Calculated properties

At the GGA-PBEsol level, Ru3Ga in Fm-3m (on the lattice of Fe3Ga) shows a density of states within about 0.2 eV of the Fermi level of 1.048 states/eV per atom and a mean Fermi velocity of 2.347 10⁵ m/s.

At the BEEF-vdW level, VTaCN in P-6m2 shows a density of states within about 0.2 eV of the Fermi level of 0.560 states/eV per atom, a mean Fermi velocity of 4.303 10⁵ m/s, a Drude plasma energy (mean over directions) of 5.094 eV, a Drude plasma energy (in the basal plane) of 4.320 eV, a Drude plasma energy (along c) of 6.366 eV and a resistivity times mean free path, ρλ (mean over directions) of 8.552 10⁻¹⁶ Ω m².

According to mBEEF, CoGe2 in Pnnm has a density of states within about 0.2 eV of the Fermi level of 0.388 states/eV per atom.

According to SOGGA, Al3B2NAs4 in R3m has a density of states within about 0.2 eV of the Fermi level of 0.167 states/eV per atom.

According to r²SCAN, Ba2Au3Si in Pmm2 has a density of states within about 0.2 eV of the Fermi level of 0.525 states/eV per atom, a Drude plasma energy (mean over directions) of 3.131 eV and a resistivity times mean free path, ρλ (mean over directions) of 25.06 10⁻¹⁶ Ω m².

According to HSE12, YZnGa in P63mc (at 12 GPa) has a density of states within about 0.2 eV of the Fermi level of 0.088 states/eV per atom.

According to v2-sregTM, rhombohedral Sb (-1.5% biaxial strain in the (10-10) plane) has a density of states within about 0.2 eV of the Fermi level of 0.064 states/eV per atom.

According to rSCAN, RuCu in P4/mmm has a density of states within about 0.2 eV of the Fermi level of 1.264 states/eV per atom and a mean Fermi velocity of 4.003 10⁵ m/s.

According to HSE, HfAuZn2 in Fm-3m has a density of states within about 0.2 eV of the Fermi level of 0.440 states/eV per atom and a mean Fermi velocity of 5.478 10⁵ m/s.

At the HSE12+SOC level, HfSnSe2Te2 in C2/m (+2% biaxial strain in the (100) plane, other dimensions held) shows a density of states within about 0.2 eV of the Fermi level of 0.348 states/eV per atom.

At the r2SCAN+SOC level, TiB3N4 in Pm shows a density of states within about 0.2 eV of the Fermi level of 0.193 states/eV per atom.

At the PBEsol+SOC level, CdMoN2 in P63mc shows a density of states within about 0.2 eV of the Fermi level of 0.150 states/eV per atom.

According to HISS, Ca2Rh in I4/mmm has a density of states within about 0.2 eV of the Fermi level of 0.383 states/eV per atom and a mean Fermi velocity of 8.061 10⁵ m/s.

At the r²SCAN level, Sr2PtPd in Fm-3m (on the lattice of Ca2PtPd) shows a density of states within about 0.2 eV of the Fermi level of 0.116 states/eV per atom.

According to WC, hexagonal Ni3In (+4.5% biaxial strain in the (11-20) plane) has a density of states within about 0.2 eV of the Fermi level of 1.222 states/eV per atom, a spin polarisation near the Fermi level of -37.84 % and a largest spin moment on one atom of 0.196 μB.

According to LDA (VWN), CaCd2La in Fm-3m has a density of states within about 0.2 eV of the Fermi level of 0.729 states/eV per atom and a mean Fermi velocity of 4.477 10⁵ m/s.

According to r2SCAN+SOC, Hf3TiCN3 in Pmmm has a density of states within about 0.2 eV of the Fermi level of 0.356 states/eV per atom.

According to SCAN+rVV10, SnZnSe2 in P63mc (on the lattice of SnZnS2) has a density of states within about 0.2 eV of the Fermi level of 0.043 states/eV per atom.

At the rMS-RPBEl level, HfSi in Fm-3m shows a density of states within about 0.2 eV of the Fermi level of 0.274 states/eV per atom and a mean Fermi velocity of 4.585 10⁵ m/s.

At the HSE level, HfAuCuIn in F-43m (on the lattice of HfPdCuIn) shows a density of states within about 0.2 eV of the Fermi level of 0.267 states/eV per atom and a mean Fermi velocity of 8.798 10⁵ m/s.

At the GGA-PBEsol level, Ti3Ir2Pt in P4/mmm (-1.2% biaxial strain in the (001) plane) shows a density of states within about 0.2 eV of the Fermi level of 0.992 states/eV per atom, an energy relative to the unstrained cell of 5.227 meV/atom and a mean in-plane stress, positive in tension of -4.657 GPa.

At the GGA-PBEsol level, SrTiIr in P4/nmm shows a density of states within about 0.2 eV of the Fermi level of 1.101 states/eV per atom, a Drude plasma energy (mean over directions) of 2.550 eV, a Drude plasma energy (in the basal plane) of 3.007 eV, a Drude plasma energy (along c) of 1.196 eV, a resistivity times mean free path, ρλ (mean over directions) of 20.26 10⁻¹⁶ Ω m² and a resistivity times mean free path, ρλ (in the basal plane) of 14.90 10⁻¹⁶ Ω m².

At the HSE level, Ca4Cu3AuGa2 in Cm shows a density of states within about 0.2 eV of the Fermi level of 0.352 states/eV per atom.

According to DFT-LDA, YHfPt4Zn2 in P-6m2 has a density of states within about 0.2 eV of the Fermi level of 0.383 states/eV per atom.

According to OFR2, CdAg2VS4 in I-4 has a density of states within about 0.2 eV of the Fermi level of 0.339 states/eV per atom, a spin polarisation near the Fermi level of 100 % and a largest spin moment on one atom of 1.074 μB.

According to GGA-PBEsol, Sc2SbTe in P4/mmm has a density of states within about 0.2 eV of the Fermi level of 0.487 states/eV per atom, a mean Fermi velocity of 5.445 10⁵ m/s, a shear modulus (Hill average) of 39.38 GPa, a Young's modulus (Hill average) of 99.90 GPa, an elastic constant C11 of 119.5 GPa and an elastic constant C12 of 74.70 GPa.

According to r²SCAN, TiNbV4 in F-43m has a density of states within about 0.2 eV of the Fermi level of 1.911 states/eV per atom.

According to r2SCAN+SOC, IrRhCuSi in F-43m has a density of states within about 0.2 eV of the Fermi level of 0.337 states/eV per atom and a mean Fermi velocity of 6.265 10⁵ m/s.

According to r²SCAN, Ta2Pd in I4/mmm has a density of states within about 0.2 eV of the Fermi level of 0.878 states/eV per atom, a mean Fermi velocity of 4.103 10⁵ m/s, a Drude plasma energy (mean over directions) of 5.828 eV, a Drude plasma energy (in the basal plane) of 5.970 eV, a Drude plasma energy (along c) of 5.531 eV and a resistivity times mean free path, ρλ (mean over directions) of 7.472 10⁻¹⁶ Ω m².

According to GGA-PBEsol, VFe3 in Pm-3m (+0.5% uniaxial strain along [111]) (remark: doubtful) has a density of states within about 0.2 eV of the Fermi level of 0.951 states/eV per atom, a mean Fermi velocity of 3.660 10⁵ m/s, a spin polarisation near the Fermi level of -35.18 %, a largest spin moment on one atom of 1.099 μB, an energy relative to the unstrained cell of 0.339 meV/atom and a uniaxial stress, positive in tension of 2.036 GPa.

At the r²SCAN level, CaPtAu2 in P4/mmm shows a density of states within about 0.2 eV of the Fermi level of 0.165 states/eV per atom, a mean Fermi velocity of 9.059 10⁵ m/s, a Drude plasma energy (mean over directions) of 4.828 eV, a Drude plasma energy (in the basal plane) of 5.126 eV, a Drude plasma energy (along c) of 4.169 eV and a resistivity times mean free path, ρλ (mean over directions) of 22.01 10⁻¹⁶ Ω m².

At the DFT-LDA level, beta-W (+2.4% biaxial strain in the (110) plane) shows a density of states within about 0.2 eV of the Fermi level of 0.335 states/eV per atom, an energy relative to the unstrained cell of 28.88 meV/atom and a mean in-plane stress, positive in tension of 12.02 GPa.